Calculated properties

- Bi₃I₉La₂Te₃ [Cm, #8]: HSE06+D3 volume 38.9 Å³/atom